{"formula": "InGaZnO₄ in a low-density amorphous state at 4.75 g/cm³", "case": "In atom (neighbours O at 2.14, 2.14, 2.15, 2.19, 2.23 and 2.48 Å; nearest metal Ga at 3.09 Å; 3.83 Å from the defect) at an O vacancy holding one H (charge 0; as H on metal; the missing O was bonded to 2 Ga and 1 Zn; nearest metals Zn at 1.7 Å, Ga at 1.7 Å, Ga at 2.7 Å, Ga at 3.6 Å and In at 3.8 Å)", "xc": "r²SCAN", "remark": "a learned potential made the glass; it may ionize in a larger cell; this form is never the stable one in HSE06", "s-orbital spin population in the atom's PAW sphere [electrons]": 0.006, "p spin population ρ_p inside the atom's PAW sphere [electrons]": 0.002, "atomic d spin population ρ_d within the PAW radius [electrons]": 0.001}